Calculated properties

NbSi2 (space group P3212), neutral H interstitial, 27-atom cell
functional: LDA
remark: doubtful: the average over energy may be far from the value at the Fermi level itself, and can even change the other way
density of states within about 0.4 eV of the Fermi level: 0.312 states/eV per atom

Sn5S7Se3 (space group P3m1), As substituting for S (site 6 of 7), 14.3% As
functional: PBE+D3(BJ)
lattice constant a: 3.706 Å
lattice constant c: 29.82 Å
mean distance from the doped site to its 3 nearest neighbours: 2.818 Å
change in volume per atom: 0.941 %

Pt3S3Se2Te (space group No. 8), neutral S-on-Pt antisite defect (S_Pt) (next to 3 S, 1 Se and 2 Te), calculated in a cell of 27 atoms
functional: PBE
remark: doubtful: the average over energy may be far from the value at the Fermi level itself, and can even change the other way
density of states within about 0.4 eV of the Fermi level: 0.247 states/eV per atom

Zr4GaAl3 (space group Pmmm)
functional: r2SCAN
energy of formation: -0.51 eV/atom

zinc blende SZn
functional: PBE
lattice constant a: 5.440 Å
observed: a = 5.409 Å (zincblende, pure end member of linear composition fit)

zinc-blende AlP (space group F-43m), neutral Al interstitial, 54-atom cell
functional: LDA
remark: doubtful: the moment doesn't fit the electron count, so bands are partly filled on this k-mesh
net spin moment of the cell: 0.544 μB
largest spin moment on one atom: 0.009 μB

InCu3O2 (space group R-3m), N substituting for O, 1 in 8
functional: PBE
lattice constant a: 5.899 Å
lattice constant c: 9.791 Å
mean distance from the doped site to its 3 nearest neighbours: 1.837 Å
change in volume per atom: -1.545 %

SnCuO2 (space group P4mm), sheet, 1 layer
functional: r2SCAN
remark: doubtful: it includes the strain energy of another functional's geometry
cleavage energy: 0.04 J/m2

rutile O2Sn(001) surface (space group No. 136), 9.6 Å thick film
functional: vdW-DF-cx
electron affinity: 6.04 eV
observed: O2Sn (P42/mnm): electron affinity = 4.3 eV

CaGe2Pd2(100) surface (space group No. 139), 6.5 Å thick film
functional: LDA
density of states within about 0.2 eV of the Fermi level: 0.530 states/eV per atom

AsNbPTa(100) surface (space group No. 44), 6.7 Å thick film
functional: PBEsol
work function: 4.81 eV

AlCuNi (space group No. 107)
functional: LDA
remark: doubtful: it includes the strain energy of another functional's geometry
energy of formation: -0.37 eV/atom